LiBaSrAlO4 (Cmc21)
functional: DFT (PBE)
density: 4.59 g/cm³
energy above competing phases: 41 meV/atom
cohesive energy: 5.27 eV/atom